Within HSE06, iodine replacing tellurium (I_Te) in alpha-As2Te3 (No. 12) (4i site, CN = 3 (As), mean d = 2.82 Å) is found to have a dNN(I–As) at q = +1 of 2.66 angstrom, an I off-site displacement, q = +1 of 0.09 angstrom, a dNN(I–As) at q = -1 of 3.04 angstrom and an I off-site displacement, q = -1 of 0.10 angstrom.